At the r²SCAN+U level, Ruddlesden-Popper Sr3Fe2O6 (space group I4/mmm) shows a formation energy per atom of -2.55 eV/atom. Measurements on it find a formation enthalpy of -684.6 kcal/mol (298 K).

At the r²SCAN+U level, MnNbSbO₆ (space group P4₂nm, No. 102) shows a formation energy per atom of -2.30 eV/atom.